tetragonal As2S2Te in I4/mmm (on the lattice of Sb2S2Te) was studied in r²SCAN-L, where its density of states within about 0.2 eV of the Fermi level equals 0.461 states/eV per atom.
Within vdW-DF-C09, orthorhombic SnPb3S2Se2 in Pmm2 (remark: doubtful: it includes the strain energy of another functional's geometry) is found to have an energy of formation of -0.6 eV per atom.
Within SevenNet-l3i5 (machine-learned potential), monoclinic GaKSiS4 in C2 is found to have an energy of formation of -0.9 eV per atom.
Within DFT-HSE06, rhombohedral Nb3HfO8 in R-3m (+2% biaxial strain in the (0001) plane, other dimensions held) is found to have a density of states within about 0.4 eV of the Fermi level of 0.496 states/eV per atom.
Within DFT-HSE06, monoclinic Al5Cu4Rh in C2/m (+1.5% biaxial strain in the (010) plane) is found to have a density of states within about 0.2 eV of the Fermi level of 0.234 states/eV per atom, an energy relative to the unstrained cell of 4.908 meV/atom and a mean in-plane stress, positive in tension of 3.608 GPa.
Ti2CoPtSi2 in R3m was studied in DFT-PBEsol, where its volume equals 16 Å³ per atom.
monoclinic FeZrYGe2 in C2/m was studied in MACE-MPA-0 (machine-learned potential), where its lowest optical phonon at the zone centre (negative if imaginary) equals 85.36 cm⁻¹.
trigonal Zn5HgS5Se in P3m1 (-0.8% uniaxial strain along [0001]) was studied in DFT-r2SCAN, where its volume equals 21 Å³ per atom.